First-principles data

* clean (100)-oriented TiN surface, reaction [C6H13S]* + Mo(CO)6 → [C6H13S]Mo(CO)5* + CO at a full inhibitor layer of hexanethiol (bound by HexSH → C6H13S* + ½ H2; 5.6 per nm²), supercell area 1.78 nm², p$_{gas}$ = 10 Pa: transition-state theory on optB88-vdW//r²SCAN+rVV10 (remark: not checked against measurements; from a constrained structure, not a true saddle; its electronic state is in doubt; the final products' energy is unknown; with estimated vibrations) log10 of the site-normalized net reaction rate in s⁻¹ at 150 °C, with competing channels neglected -68.9, log10 of the site-normalized net reaction rate in s⁻¹ at 250 °C, with competing channels neglected -56.1, log10 of the site-normalized net reaction rate in s⁻¹ at 350 °C, with competing channels neglected -47.4
* clean ruthenium (0001) surface, reaction C3H8ClSi* + H2O → SiMe3Cl + OH* at a full inhibitor layer of chlorotrimethylsilane (bound by SiMe3Cl → SiC3H8Cl* + ½ H2; 2.5 per nm²), 1.57 nm² surface unit cell: RPBE//r²SCAN+rVV10 (remark: r2SCAN+rVV10 missed its lab check on layers' densities and losses; a barrierless path may exist; a higher saddle may lie on the way; includes a rearrangement of the surface; other bonds change too; some of the layer's molecules broke further as it was packed) activation energy from the adsorbed state 0.56 eV
* native cobalt oxide, modelled as wurtzite CoO(0001) with 5.7 bridging OH/nm², reaction O-H* + Hf(NMe2)4 → O-Hf(NMe2)3* + HNMe2 (Hf(NMe2)4 = tetrakis(dimethylamido)hafnium) at a full inhibitor layer of 3-hexyne (bound by hexyne + H* → C6H11*; 2.8 per nm²), less one molecule per cell,, supercell area 1.40 nm², p$_{gas}$ = 10 Pa: transition-state theory on HSE06-D3(BJ)//r²SCAN+rVV10 (remark: not checked against measurements; from a constrained structure, not a true saddle; the separated products may be too high; the top may be a constrained point on the way into the layer; with estimated vibrations) log10 of the site-normalized net reaction rate in s⁻¹ at 150 °C, with competing channels neglected -1.8, log10 of the site-normalized net reaction rate in s⁻¹ at 250 °C, with competing channels neglected -2.1, log10 of the site-normalized net reaction rate in s⁻¹ at 350 °C, with competing channels neglected -2.3
* NH$_{2}$/H-terminated Si(100)-(2×1) (one of each per dimer, all NH$_{2}$ on the same side of the dimer row), reaction Si-H* + MoOCl4 → Si-MoOCl3* + HCl, 1.18 nm² surface unit cell: r²SCAN+rVV10 (remark: this method missed its lab check on barriers; an electron probably moves on adsorption) activation energy from the adsorbed state 1.07 eV
* non-crystalline SiO$_{2}$ with 4.1 surface OH groups per square nanometer, (ethylcyclopentadienyl)(pyrrolyl)ruthenium adsorbed on a full inhibitor layer of (dimethylamino)trimethylsilane (bound by SiMe3(NMe2) + H* → SiC3H9* + C2H7N; 2.8 per nm²), 1.45 nm² surface unit cell: HSE06-D3(BJ)//r²SCAN+rVV10 (remark: not checked against measurements; one patch of a glass that a learned potential made; the slab has a lower form) molecular ΔE$_{ads}$ (negative for binding) -0.68 eV
* clean copper (111) surface, reaction Ta(NtBu)(NMe2)3 → C10H26N4Ta* + H* (by C-H scission; Ta(NtBu)(NMe2)3 = (tert-butylimido)tris(dimethylamido)tantalum) at a full inhibitor layer of butanethiol (bound by BuSH → C4H9S* + ½ H2; 6.1 per nm²), less one molecule per cell,, supercell area 1.48 nm², p$_{gas}$ = 10 Pa: transition-state theory on optB88-vdW//r²SCAN+rVV10 (remark: not checked against measurements; a product has no bond to the surface, and might desorb; a surface atom is drawn up, over an unknown barrier; an unconfirmed saddle; its electronic state is in doubt; with estimated vibrations) log10 of the rate constant of the reverse reaction in s⁻¹ at 250 °C 2.9
* amorphous Si3N4 with 4.3 NH2 and 4.3 NH per nm², reaction N-H* + HfCl4 → N-HfCl3* + HCl at a full inhibitor layer of octylphosphonic acid (bound by OctPO3H2 + NH2* → PC8H18O3* + NH3; 4.3 per nm²), less one molecule per cell,, 1.16 nm² cell, gas at 10 Pa: transition-state theory on HSE06-D3(BJ)//r²SCAN+rVV10 (remark: not checked against measurements; its edge-sharing tetrahedra may be unusually reactive; one patch of a glass that a learned potential made; the reference layer relaxed to a lower form; the slab has a lower form; with estimated vibrations) common logarithm of the forward reaction rate coefficient (per second, from the adsorbed state) at 250 °C -0.8
* CoSi$_{2}$(111) (bare, Si-Co-Si termination), MoCl5 adsorbed on a full inhibitor layer of butanethiol (bound by BuSH → C4H9S* + H*; 3.6 per nm²), less one molecule per cell,, supercell area 1.10 nm², p$_{gas}$ = 10 Pa: transition-state theory on rev-vdW-DF2//r²SCAN+rVV10 (remark: not checked against measurements; with estimated vibrations) log10 of the equilibrium site occupancy (fraction of sites) by the intact molecule at 400 °C, neglecting reactions -0.7
* bare Pt(111), reaction MoO2(acac)2 → C10H13MoO6* + H* (by C-H scission; MoO2(acac)2 = bis(acetylacetonato)dioxomolybdenum), 1.67 nm² cell: r²SCAN+rVV10 (remark: not checked against measurements; its electronic state is in doubt) reaction energy before product desorption, relative to the separated reactants -2.79 eV
* non-crystalline HfO$_{2}$ with 6.7 surface OH groups per square nanometer, 1-octanethiol adsorbed, supercell area 2.39 nm², p$_{gas}$ = 10 Pa: transition-state theory on HSE06-D3(BJ)//r²SCAN+rVV10 (remark: not checked against measurements; one patch of a glass that a learned potential made) log10 of the equilibrium site occupancy (fraction of sites) by the intact molecule at 250 °C, neglecting reactions -0.1
* amorphous WO$_{3}$ with 4.1 × 10¹⁴ OH/cm² (model of W native oxide), reaction O-H* + Si(nPr)(OMe)3 → O-Si(nPr)(OMe)2* + MeOH (Si(nPr)(OMe)3 = trimethoxy(propyl)silane), supercell area 1.46 nm², p$_{gas}$ = 10 Pa: transition-state theory on ωB97M-V//r²SCAN+rVV10 (remark: r2SCAN+rVV10 missed its lab check on sticking probabilities; a higher saddle may lie on the way; an approximate top, which may be no true saddle; one patch of a glass that a learned potential made; with estimated vibrations) Arrhenius activation energy of the reaction from the adsorbed state at 250 °C 0.69 eV, common logarithm of the forward reaction rate coefficient (per second, from the adsorbed state) at 250 °C 4.6, log10 of the rate constant of the reverse reaction in s⁻¹ at 250 °C 1.2, log10 γ (γ = reaction probability per collision) at 250 °C -4.2
* Co(0001), with a full layer of H in fcc hollows, reaction Ru(tmm)(CO)3 → C7H5O3Ru* + H* (by C-H scission; Ru(tmm)(CO)3 = tricarbonyl(trimethylenemethane)ruthenium), 0.84 nm² cell: rev-vdW-DF2//r²SCAN+rVV10 (remark: r2SCAN+rVV10 missed its lab check on barriers) activation energy from the adsorbed state 2.29 eV, transition-state energy referenced to the reactants at infinite separation 1.88 eV
* hydroxylated wz-ZnO(0001) slab with a bridging OH surface density of 5.6 nm⁻², reaction SiMe3(NMe2) → SiMe3* + NMe2* (SiMe3(NMe2) = (dimethylamino)trimethylsilane), supercell area 1.08 nm², p$_{gas}$ = 10 Pa: transition-state theory on optB88-vdW//r²SCAN+rVV10 (remark: r2SCAN+rVV10 missed its lab check on sticking probabilities; a lower path may exist; an unconfirmed saddle; other bonds change too; the polar slab has an unscreened field; the saddle may be that of another motion; with estimated vibrations) log10 of the rate constant of the reverse reaction in s⁻¹ at 250 °C -2.3
* θ-TaN(0001), with a full layer of NH in the places of the next N, reaction N-H* + MoO2Cl2 → N-MoO2Cl* + HCl, supercell area 0.89 nm², p$_{gas}$ = 10 Pa: transition-state theory on r²SCAN+rVV10 (remark: this method missed its lab check on sticking probabilities; its electronic state is in doubt; with estimated vibrations) log10 γ (γ = reaction probability per collision) at 250 °C -6.0
* OH-terminated hexagonal La$_{2}$O$_{3}$(0001) at a coverage of 10.0 OH nm⁻², MoCl5 adsorbed on a full inhibitor layer of butanethiol (bound by BuSH + OH* → C4H9S* + H2O; 5.8 per nm²), supercell area 1.20 nm², p$_{gas}$ = 10 Pa: transition-state theory on rev-vdW-DF2//r²SCAN+rVV10 (remark: not checked against measurements; the slab has a lower form; the surface has many forms, and lower ones may exist; with estimated vibrations) log10 of the equilibrium site occupancy (fraction of sites) by the intact molecule at 400 °C, neglecting reactions -10.0
* clean tungsten (110) surface, MoO2Br2 adsorbed on a full inhibitor layer of bis(dimethylamino)dimethylsilane (bound by SiMe2(NMe2)2 → SiC4H12N* + C2H6N*; 1.3 per nm²), less one molecule per cell,, 1.48 nm² surface unit cell: transition-state theory on rev-vdW-DF2//r²SCAN+rVV10 (remark: not checked against measurements; with estimated vibrations) molecular desorption activation energy from the local Arrhenius slope at 400 °C 3.96 eV, 250 °C rate constant for desorption as the intact molecule, as log10(k/s⁻¹) -19.0, 400 °C rate constant for desorption as the intact molecule, as log10(k/s⁻¹) -10.5, 550 °C rate constant for desorption as the intact molecule, as log10(k/s⁻¹) -5.1
* clean molybdenum (110) surface, reaction Al(iBu)3 → Al(iBu)2* + iBu* (Al(iBu)3 = triisobutylaluminium) at a full inhibitor layer of aniline (bound by aniline → C6H6N* + ½ H2; 2.6 per nm²), 1.54 nm² surface unit cell: r²SCAN+rVV10 (remark: not checked against measurements; from a constrained structure, not a true saddle) transition-state energy referenced to the reactants at infinite separation 3.03 eV, activation energy from the adsorbed state 4.18 eV, inhibitor-induced shift in transition-state energy (inhibited minus uninhibited surface, each at its best site) 5.95 eV
* Cu$_{2}$O(100) bearing 5.6 bridging OH per nm², as a model of copper's native oxide, with the product of MoF$_{6}$ reacting at O-H* to give O-MoF$_{5}$* and HF, H2 adsorbed, 1.43 nm² surface unit cell: transition-state theory on optB88-vdW//r²SCAN+rVV10 (remark: not checked against measurements; the precursor's own reaction is doubtful) 150 °C rate constant for desorption as the intact molecule, as log10(k/s⁻¹) 12.8, 250 °C rate constant for desorption as the intact molecule, as log10(k/s⁻¹) 12.7, 350 °C rate constant for desorption as the intact molecule, as log10(k/s⁻¹) 12.7, 450 °C rate constant for desorption as the intact molecule, as log10(k/s⁻¹) 12.7
* H-covered Si$_{0.5}$Ge$_{0.5}$(100)-(2×1) in which both atoms of every dimer carry one H each, reaction MoCl5 → MoCl5* (in which the surface's Si-Ge bond parts), 1.22 nm² surface unit cell: HSE06-D3(BJ)//r²SCAN+rVV10 (remark: r2SCAN+rVV10 missed its lab check on barriers; a structure isn't fully relaxed; one random arrangement of the alloy; other bonds change too) activation energy from the adsorbed state 0.76 eV, transition-state energy referenced to the reactants at infinite separation -0.32 eV
* amorphous MoO$_{3}$, OH coverage 4.1 nm⁻² (native MoOx model), reaction [C4H10O3P]* + Ru(tmm)(CO)3 → [C4H10O3P]Ru(tmm)(CO)2* + CO (Ru(tmm)(CO)3 = tricarbonyl(trimethylenemethane)ruthenium) at a full inhibitor layer of butylphosphonic acid (bound by BuPO3H2 + OH* → PC4H10O3* + H2O; 3.4 per nm²), 1.46 nm² surface unit cell: r²SCAN+rVV10 (remark: not checked against measurements; one patch of a glass that a learned potential made) reaction energy before product desorption, relative to the separated reactants 1.13 eV, overall energy change of reaction from isolated reactants to isolated products 1.27 eV
* bare Pnma-NiSi(010) (b < a, c), reaction HfCp(NMe2)3 → Hf(C5H5)(NMe2)2* + NMe2* (with further changes of bonds; HfCp(NMe2)3 = (cyclopentadienyl)tris(dimethylamido)hafnium), 1.13 nm² surface unit cell: optB88-vdW//r²SCAN+rVV10 (remark: r2SCAN+rVV10 missed its lab check on barriers; crowded by its periodic images; the slab has a lower form) activation energy from the adsorbed state 0.13 eV, transition-state energy referenced to the reactants at infinite separation -1.74 eV